DFT results

Calculations on Pt$_{6}$Ag$_{2}$Zn (space group No. 69) ((001)-plane biaxial strain: +2.4%) with PBEsol yield an average DOS within approximately ±0.2 eV of the Fermi level of 0.968 states/eV per atom, an E$_{strained}$ − E$_{unstrained}$ of 11.10 meV per atom and a mean in-plane stress (negative in compression) of 4.605 GPa. Calculations on WVS₄ (space group Cm, monoclinic) with r²SCAN+rVV10 yield an average DOS within approximately ±0.2 eV of the Fermi level of 0.435 states/eV per atom. With PBEsol, we obtain for Rb$_{2}$SrF$_{2}$I$_{2}$ (space group No. 139) an elastic constant C$_{13}$ of 3.56 GPa, an elastic constant C$_{33}$ of 26.78 GPa, an elastic constant C$_{44}$ of 6.08 GPa, a Poisson's ratio (Voigt–Reuss–Hill average) of 0.244, a polycrystalline longitudinal sound velocity of 2.874 km/s and a transverse wave speed c$_{T}$ in a polycrystalline solid of 1.673 km/s. With MACE-MPA-0+D3(BJ) (machine-learned potential), we obtain for LiSbO$_{2}$ (space group No. 129) (remark: without LO-TO splitting) a top zone-centre optical mode of 760 cm⁻¹. Calculations on Co$_{5}$CuTi$_{6}$ (space group No. 65) ((100)-plane biaxial strain: +1%) with r2SCAN yield a net magnetization of 0.3 μ_B/atom. With AM05, we obtain for TiMo$_{7}$ (space group No. 65) ((100)-plane biaxial strain: -3%) an average DOS within approximately ±0.2 eV of the Fermi level of 0.700 states/eV per atom. With r2SCAN, we obtain for Mn$_{3}$Fe$_{3}$PtCo (space group No. 99) an atomic volume of 13 Å3/atom. With WC, we obtain for TiRh$_{4}$Al$_{5}$ (space group No. 123) ((001)-plane biaxial strain: -0.75%) an average DOS within approximately ±0.2 eV of the Fermi level of 0.337 states/eV per atom. Calculations on La$_{2}$Pt$_{3}$Cd$_{3}$ (space group No. 38) with MACE-MPA-0 (machine-learned potential) yield a lowest optical phonon frequency at Γ (imaginary shown as negative) of 49.80 cm⁻¹. With PET-MAD-S 1.6 (machine-learned potential), we obtain for ScHfIn (space group No. 129) an atomic volume of 24 Å3/atom. Calculations on AgIn$_{4}$ (space group No. 166) with TASK yield a theoretical bandgap energy of 0.0 eV. With SevenNet-0 (machine-learned potential), we obtain for NaCaHfNbO$_{6}$ (space group No. 216) an atomic volume of 13 Å3/atom. With HSE06, we obtain for Sn3SiO8 (space group I-42m) a formation energy from the elements of -1.8 eV atom⁻¹. Calculations on CS$_{14}$ (space group No. 166) (under 3 GPa pressure) with rVV10 yield a theoretical direct band gap of 2.174 eV. Calculations on Cu$_{2}$HgGeSe$_{2}$Te$_{2}$ (space group No. 38) (ε_[100] = +1.2%, uniaxial) with PET-OMAD-S+D3(BJ) (machine-learned potential) yield an E$_{strained}$ − E$_{unstrained}$ of 0.546 meV per atom and an axial stress under uniaxial loading (tensile positive) of 0.635 GPa. With r2SCAN, we obtain for Y$_{2}$Au$_{6}$Al (space group No. 12) a mass density of 12.75 g/cm³, an average nearest-neighbor distance of 2.662 Å, a unit cell dimension a of 10.75 Å, a lattice constant b of 6.210 Å, a c lattice constant of 5.411 Å and a lattice angle β of the conventional cell of 90.02 deg. Calculations on Sn$_{3}$Si$_{3}$C$_{4}$Ge$_{2}$ (space group No. 156) with LDA (remark: doubtful: it includes the strain energy of another functional's geometry) yield a formation energy from the elements of 0.5 eV atom⁻¹. With r²SCAN+rVV10, we obtain for BiAs$_{2}$InSe$_{2}$Te$_{4}$ (space group No. 6) ((001)-plane biaxial strain: -1.5%) a longest Bi–neighbour distance in the first coordination sphere of 3.166 Å and an out-of-plane strain ε$_{⊥}$ for the (001) orientation of 1.558 %. Calculations on MnFe$_{2}$Pt$_{2}$Co$_{5}$ (space group No. 123) with MACE-MPA-0 (machine-learned potential) yield an atomic volume of 12 Å3/atom. Calculations on GdRhP (space group I41md) with PBEsol yield an atomic volume of 18 Å3/atom. With PBEsol, we obtain for TaAl$_{8}$ (space group No. 139) a mass density of 4.540 g/cm³, an average nearest-neighbor distance of 2.786 Å, a unit cell dimension a of 8.701 Å, a c lattice constant of 3.834 Å and a ⟨d$_{NN}$⟩ (Al site, 12-fold coordination) of 2.842 Å. With rVV10, we obtain for C$_{10}$H$_{14}$O$_{4}$Pt (space group No. 2) (remark: doubtful) a m$_{e}$* of 2.79 m_e. With HSE06, we obtain for ZrW$_{2}$Se$_{4}$Te$_{2}$ (space group No. 156) a theoretical bandgap energy of 0.0 eV. With WC, we obtain for LuAgO$_{2}$ (space group No. 194) a formation energy from the elements of -2.3 eV atom⁻¹.